Computed values

r²SCAN+D3(BJ) predicts that a neutral Pd vacancy (site 3 of 5) in MgSc3Pd12 (P4/mmm) (32-atom cell) has a DOS near EF (about ±0.4 eV) of 0.659 states/eV per atom. DFT (PBEsol) gives VSn3S8 (R-3m) a DOS near EF (about ±0.4 eV) of 0.417 states/eV per atom, a spin polarisation near the Fermi level of 53.40 % and a maximum site-projected spin moment of 0.830 μB. DFT (PBEsol) gives BaAg4As2 (P42/mnm) a DOS near EF (about ±0.4 eV) of 0.236 states/eV per atom, a GH of 32.05 GPa, an E_VRH of 84.73 GPa, an elastic stiffness constant C11 of 108.7 GPa, an elastic stiffness constant C12 of 63.55 GPa and an elastic stiffness constant C13 of 60.67 GPa. GAM gives Rb substituting for Ba (10-fold site) in Ba3AlO5 (I4/mcm) (1 in 24) a DOS near EF (about ±0.4 eV) of 0.914 states/eV per atom.